MnFe5 (P2/m), +1% biaxial strain in the (010) plane by GGA-PBEsol → density of states within about 0.2 eV of the Fermi level 1.041 states/eV per atom, spin polarisation near the Fermi level 46.83 %, largest spin moment on one atom 2.246 μB, mean in-plane stress, positive in tension 4.071 GPa
Pd2 Si2 Th1 (I4/mmm) by LAK → density of states within about 0.2 eV of the Fermi level 0.419 states/eV per atom
ThCr2B6 (Immm), -1% uniaxial strain along [001] by GGA-PBEsol → density of states within about 0.2 eV of the Fermi level 0.348 states/eV per atom, energy relative to the unstrained cell 1.526 meV/atom, uniaxial stress, positive in tension -5.308 GPa
Mo1 N2 Zr1 (R-3m), +3% uniaxial strain along [1-100] by GGA-PBE → density of states within about 0.2 eV of the Fermi level 0.594 states/eV per atom, mean Fermi velocity 4.072 10⁵ m/s, energy relative to the unstrained cell 6.874 meV/atom, uniaxial stress, positive in tension 5.800 GPa
Ga1 Sn1 Ti6 (P-6m2) by GGA-PBEsol (remark: doubtful) → density of states within about 0.2 eV of the Fermi level 0.786 states/eV per atom
ordered PdSn0.5Ge0.5 (Pmn2_1), -1% uniaxial strain along [100] by r²SCAN → density of states within about 0.2 eV of the Fermi level 0.233 states/eV per atom, energy relative to the unstrained cell 0.388 meV/atom, uniaxial stress, positive in tension -0.563 GPa
Cs2 F6 Ni1 Tl1 (Fm-3m), at 10 GPa by RPBE → density of states within about 0.2 eV of the Fermi level 0.253 states/eV per atom, spin polarisation near the Fermi level -63.74 %, largest spin moment on one atom 1.387 μB
As1 In1 P1 Sb1 (Pmm2) by PW91 → density of states within about 0.2 eV of the Fermi level 0.278 states/eV per atom
Ag2 Cd1 Li1 (Fm-3m) by GGA-PBE → density of states within about 0.2 eV of the Fermi level 0.317 states/eV per atom, mean Fermi velocity 11.41 10⁵ m/s, shear modulus (Hill average) 10.30 GPa, Young's modulus (Hill average) 29.22 GPa, elastic constant C11 60.60 GPa, elastic constant C12 59.51 GPa
CsCrCl3 (P63/mmc) by r²SCAN → density of states within about 0.2 eV of the Fermi level 0.516 states/eV per atom, spin polarisation near the Fermi level 100 %, largest spin moment on one atom 3.533 μB [observed: CsCrCl3 (phase not stated): ordered moment = 3.2 μB (for Cr, neutron diffraction)]
C1 N1 Ta1 Zr1 (P3m1), -0.5% biaxial strain in the (0001) plane by GGA-PBE → density of states within about 0.2 eV of the Fermi level 0.223 states/eV per atom, mean Fermi velocity 5.335 10⁵ m/s, energy relative to the unstrained cell 1.240 meV/atom, mean in-plane stress, positive in tension -3.093 GPa
B1 InN by AM05+SOC → density of states within about 0.2 eV of the Fermi level 0.068 states/eV per atom